DFT results

* rhombohedral CdMgAlGa3O8 (#160): r2SCAN+D3(BJ) (remark: doubtful: it includes the strain energy of another functional's geometry) ΔE_mix vs. F-43m CdMgGa4O8 and F-43m CdMgAl4O8 3.931 meV atom⁻¹